Simulation summary

According to HSE12s, Pt3Ti (I4/mmm, tetragonal) has a density of states within about 0.2 eV of the Fermi energy of 0.365 states/eV per atom and a mean magnitude of the group velocity on the Fermi surface of 5.221 10⁵ m/s.
According to HSE06, CdCu2SiSTe2Se (Cm, monoclinic) has a lowest Γ-point phonon frequency excluding acoustic modes (imaginary reported as negative) of 45.57 cm^-1.
At the PBEsol level, SnCSi (P3m1, trigonal) shows a ΔEf of 0.6 eV atom⁻¹.
According to LDA, InNaCs2H6 (Fm-3m, cubic) has a static dielectric constant ε0 of 10.
According to LDA, MnCd2S3 (P63mc, hexagonal) (remark: not the ground state) has a total magnetic moment per atom of 0.8 μB per atom.
According to MACE-MPA-0 (machine-learned potential), Ni8V (I4/mmm, tetragonal) has a lowest Γ-point phonon frequency excluding acoustic modes (imaginary reported as negative) of 154.2 cm^-1.
According to LDA (VWN), Mg6Ni3RhCo2 (Immm, orthorhombic) has a density of states within about 0.4 eV of the Fermi energy of 0.935 states/eV per atom.
According to MS2, antiperovskite AlLa3C has a density of states within about 0.2 eV of the Fermi energy of 0.697 states/eV per atom.